Simulation summary

| formula | space group | method | result |
|---|---|---|---|
| Na2In | C2221 | r2SCAN meta-GGA | resistivity–mean free path product along the worst axis 383 ×10⁻¹⁶ Ω m² |
| FeCo3 | Imma | r2SCAN meta-GGA | reflectance at a wavelength of 450 nm 52 %; reflectance at a wavelength of 550 nm 52 %; reflectance at a wavelength of 633 nm 50 %; reflectance at a wavelength of 650 nm 51 % |